DFT (PBEsol) run on cubic LiMg₂Ag in Fm-3m, +1.5% [111] uniaxial strain, lateral dimensions fixed finished: density of states within about 0.2 eV of the Fermi level = 0.336 states/eV per atom, mean Fermi velocity = 10.43 10⁵ m/s, energy relative to the unstrained cell = 1.225 meV/atom, uniaxial stress, positive in tension = 1.543 GPa